| formula | functional | Ir-C distance (new bond in the first product) [Å] | Ir-C Mayer bond order (new bond in the first product) | Hirshfeld charge on the Ir in the first product [e] | Ga-F distance (new bond in the second product) [Å] | Ga-F Mayer bond order (new bond in the second product) | Hirshfeld charge on the Ga in the second product [e] |
|---|---|---|---|---|---|---|---|
| gas-phase ligand-exchange reaction IrF6 + Ga(CH3)3 → Ir(CH3)F5 + Ga(CH3)2F | ωB97X-D3(BJ) | 2.06 | 0.98 | 0.80 | 1.78 | 0.93 | 0.59 |